Simulation summary

crystal & symmetry & theory & result \\
\hline
RaPb$_3$Cl$_8$ & Pm$\bar{3}$m & r²SCAN+rVV10 & minimum lead–chlorine bond distance d$_{min}$ 3.04 Å; minimum radium–chlorine bond distance d$_{min}$ 3.17 Å \\
C16H24CoN2O14S2 & P-1 & r²SCAN+rVV10 & minimum cobalt–oxygen bond distance d$_{min}$ 2.05 Å \\
GdYI$_6$ & C2 & r²SCAN+rVV10 & minimum yttrium–iodine bond distance d$_{min}$ 3.02 Å; minimum gadolinium–iodine bond distance d$_{min}$ 3.05 Å \\
AlPO$_4$ & P6$_3$mc & r²SCAN & minimum phosphorus–oxygen bond distance d$_{min}$ 1.52 Å; minimum aluminum–oxygen bond distance d$_{min}$ 1.72 Å \\
Ca$_3$Zn$_2$P$_4$ & C2/m & r²SCAN & P–P nearest-neighbor distance 2.24 Å; minimum zinc–phosphorus bond distance d$_{min}$ 2.44 Å; minimum calcium–phosphorus bond distance d$_{min}$ 2.87 Å \\
FeAgAl$_2$ & P4/mmm & r²SCAN & minimum iron–aluminum bond distance d$_{min}$ 2.49 Å; minimum silver–aluminum bond distance d$_{min}$ 2.79 Å \\
BaPd2P & I41/amd & r²SCAN+rVV10 & minimum palladium–phosphorus bond distance d$_{min}$ 2.32 Å; minimum barium–palladium bond distance d$_{min}$ 3.46 Å \\
BiZnO2F & P21/m & r²SCAN+rVV10 & minimum zinc–fluorine bond distance d$_{min}$ 1.93 Å; minimum zinc–oxygen bond distance d$_{min}$ 2.01 Å; minimum bismuth–oxygen bond distance d$_{min}$ 2.10 Å \\
AgCrTe$_2$ & R3m & r²SCAN+rVV10 & minimum silver–tellurium bond distance d$_{min}$ 2.68 Å; minimum chromium–tellurium bond distance d$_{min}$ 2.73 Å \\
Mg2Pd9Sn & P4/mmm & r²SCAN & minimum magnesium–palladium bond distance d$_{min}$ 2.77 Å; Pd–Pd nearest-neighbor distance 2.77 Å; minimum palladium–tin bond distance d$_{min}$ 2.81 Å \\
Rb$_4$Ge(P$_2$S$_6$)$_2$ & C2/c & r²SCAN+rVV10 & minimum phosphorus–sulfur bond distance d$_{min}$ 1.96 Å; minimum germanium–sulfur bond distance d$_{min}$ 2.23 Å; minimum rubidium–sulfur bond distance d$_{min}$ 3.25 Å \\
Cs$_2$PtI$_2$Cl$_4$ & I4/mmm & r²SCAN+rVV10 & minimum platinum–chlorine bond distance d$_{min}$ 2.32 Å; I–I nearest-neighbor distance 2.92 Å; minimum cesium–chlorine bond distance d$_{min}$ 3.65 Å \\